Simulation summary

With MACE-MPA-0 (machine-learned potential), we obtain for Sc4Pd3Zn (P4/mmm) a bulk modulus B of 88 GPa.
Calculations on Sn₃SrBa₂O₉ (Cmmm, No. 65) with SevenNet-l3i5 (machine-learned potential) yield a bulk modulus B of 140 GPa.
Calculations on In₂Sc₆N (Fm3̄m, No. 225) with PET-OMat-S (machine-learned potential) yield a bulk modulus B of 76 GPa.
With r2SCAN meta-GGA, we obtain for Hf₂MgC (R3m, No. 160) a bulk modulus B of 104 GPa.
With MACE-MPA-0 (machine-learned potential), we obtain for Sc2TiC3 (P-3m1) a bulk modulus B of 159 GPa.
With PET-MAD-S 1.6 (machine-learned potential), we obtain for Ag₃Hf (P4/nmm, No. 129) a bulk modulus B of 90 GPa.
Calculations on PbGeAs₂O₈ (C2/m, No. 12) with r2SCAN meta-GGA yield a bulk modulus B of 76 GPa.
With DFT (PBEsol), we obtain for SrPbMgH6 (P3m1) (on the lattice of BaSrMgH6) a bulk modulus B of 26 GPa.
With DFT (PBEsol), we obtain for HgCdBeTe₃ (Cm, No. 8) a bulk modulus B of 47 GPa.
With SevenNet-l3i5 (machine-learned potential), we obtain for Ca₂OF₂ (P3̄m1, No. 164) a bulk modulus B of 81 GPa.
Calculations on Sc3InO6 (R3) with SevenNet-l3i5 (machine-learned potential) yield a bulk modulus B of 167 GPa.
With PET-OMat-S (machine-learned potential), we obtain for V8Ir (I4/mmm) a bulk modulus B of 197 GPa.